CuMoO4-III, H_O defect (next to 1 Cu and 2 Mo), 12.5% H doping / PBEsol (remark: not the ground state; doubtful: the moment doesn't fit the electron count, so bands are partly filled on this k-mesh) / density of states within about 0.4 eV of the Fermi level: 0.292 states/eV per atom / spin polarisation near the Fermi level: -41.71 % / net spin moment of the cell: 0.895 μB / largest spin moment on one atom: 0.380 μB
Sc5Se4 [I4/m, tetragonal], Te_Se defect, on 1 of 12 sublattice sites / HSE06 / substitution energy: 0.9 eV
BeTe [F-43m, cubic] / PBEsol / hole mass (harmonic mean over directions): 0.274 m_e
TiTa2WN4 [P3m1, trigonal], (11-20) face, 4.3 Å slab / PET-OMat-S (machine-learned potential) / surface energy: 2.5 J/m²
V2NbTa2C5 [I4/mmm], (110) surface, 6.5 Å film / r2SCAN+SOC / work function: 3.7 eV
TiSn3S4Se4 [Pm, monoclinic] / HSE06+D3(BJ) / theoretical gap between filled and empty levels: 0.192 eV / theoretical widest gap near the Fermi level: 0.217 eV
MgIn2SnAs4 [I-42m], Ca substituting for Mg, 1 in 4 / LDA (remark: doubtful: it includes the strain energy of another functional's geometry) / substitution energy: -0.3 eV
ordered Sb2AsTe1.5Se0.5 [Cm, monoclinic] / vdW-DF2 (remark: doubtful: it includes the strain energy of another functional's geometry) / energy of formation: 0.0 eV per atom
MgZrPtPd [F-43m], neutral Pt-on-Zr antisite, 32-atom cell, from the pure elements / r2SCAN+rVV10 / defect formation energy: 1.4 eV
TaSe2 [Cm, monoclinic], Si_Se defect (site 1 of 2), on 1 of 24 sublattice sites / r2SCAN+D3(BJ) / density of states within about 0.4 eV of the Fermi level: 0.465 states/eV per atom
ordered LaSe0.5S1.5 [Imm2, orthorhombic] / N12 / volume: 26 Å³ per atom
PbBi3Fe3TiO12 [P1, triclinic], V_O^{×} defect (site 11 of 12), 40 atoms per supercell, pure elements as reference / HSE06 (remark: not the ground state) / defect formation energy: 3.1 eV
Pt5Ni4 [C2/m, monoclinic], (100) face, 8.0 Å slab / mBEEF / net moment: 0.6 μB per atom
O3-CoO2, 2D sheet, 1 monolayer / r2SCAN+D3(BJ) / mean distance to the nearest neighbour: 1.853 Å / height between the outermost atoms: 1.865 Å / lattice constant a: 2.773 Å
Ir5Rh4Co [P4/mmm], (110) surface, 7.6 Å film / HSE06 / theoretical band gap: 0.0 eV
GdNi4Ge [Cmmm] / PBEsol / longitudinal speed of sound in a polycrystal: 5.220 km/s / transverse speed of sound in a polycrystal: 2.744 km/s / elastic Debye temperature: 382.4 K
TaPd [P4/mmm, tetragonal], (110) face, 3.9 Å slab / r2SCAN+SOC / surface energy: 2.4 J/m²
Sc5Ge2Te2 [Cmce, orthorhombic], Sc_Ge^{×} defect, calculated in a cell of 36 atoms / PBEsol / density of states within about 0.4 eV of the Fermi level: 0.886 states/eV per atom
WSi3C4 [Cm, monoclinic], (010) face, 6.2 Å slab / HSE06 (remark: doubtful: this k-mesh is coarse for a metal) / electron affinity: 4.4 eV
Ca4HfNb3N8 [R-3m, rhombohedral], O_N defect (next to 3 Ca and 3 Nb), 12.5% O doping / vdW-DF3-opt1 / density of states within about 0.4 eV of the Fermi level: 0.328 states/eV per atom
ordered Mn2Ga0.5Al2.5 [C2/m, monoclinic], (100) face, 11.8 Å slab / r2SCAN+rVV10 / work function: 4.6 eV
K4InBr5 [I4/m], (001) surface, 9.8 Å film / PBEsol+D3 (remark: doubtful: it includes the strain energy of another functional's geometry) / surface energy: 0.2 J/m²
In6GaSn2 [C2/m, monoclinic], (100) face, 12.4 Å slab / HSE06 / work function: 4.1 eV
AuGaTe2 [Ibam, orthorhombic], 2D sheet, layer count 2 / r2SCAN+D3(BJ) / cleavage energy: 0.4 J/m²
Ba5Sn2Bi [Fmmm] / r²SCAN / lattice constant a: 13.02 Å / lattice constant b: 13.02 Å / lattice constant c: 16.56 Å
La4Pt3Ag [Pmm2], Pb substituting for Ag, 1 in 4 / optB88-vdW (remark: doubtful: it includes the strain energy of another functional's geometry) / substitution energy: -0.1 eV
HfW3N2 [P4mm, tetragonal], F_N defect (next to 4 Hf and 2 W), on 1 of 8 sublattice sites / AM05 / density of states within about 0.4 eV of the Fermi level: 0.404 states/eV per atom
ordered Mg0.5Cd0.5S0.5Se0.5 [Pm, monoclinic], V_Se^{×} defect (next to 3 Cd and 1 Mg), calculated in a cell of 32 atoms / PBEsol / theoretical widest gap near the Fermi level: 2.053 eV / theoretical gap between filled and empty levels: 2.053 eV
LaAsO4 [I4_1/a, tetragonal], P_As defect, on 1 of 10 sublattice sites / r²SCAN (remark: doubtful: the cell isn't fully relaxed) / theoretical widest gap near the Fermi level: 4.873 eV / theoretical gap between filled and empty levels: 4.873 eV
CaTaGe [P4/nmm, tetragonal], (101) face, 14.3 Å slab / r2SCAN+SOC / density of states within about 0.2 eV of the Fermi level: 0.508 states/eV per atom
Y3AuZn2 [P-3m1], Ag substituting for Au, 1 in 6 / PET-OMat-S (machine-learned potential) / substitution energy: 1.1 eV
Sr2PdAg [P4/mmm, tetragonal], K_Sr defect, on 1 of 16 sublattice sites / r²SCAN / lattice constant a: 3.793 Å / lattice constant c: 7.659 Å / mean distance from the doped site to its 14 nearest neighbours: 3.560 Å / change in volume per atom: 0.591 %